Computed values

formula  system  functional  remark  E<sub>sol</sub>(Al) w.r.t. α-Al₂O₃ and monoclinic HfO<sub>2</sub> [eV per Al]
a free-standing (001) film of 6 cation layers cut from polar orthorhombic (Pca21) HfO2  polar axis c, 1×2 cell, with 2 × (OH⁻ added on the positive face and H⁺ added on the negative face), doped with 2 Al for Hf and 1 O vacancy per 52 Å² cell, dopants in the outermost cation layer at the polarization's negative face  LDA on r²SCAN+rVV10 geometries  not checked against measurements  0.047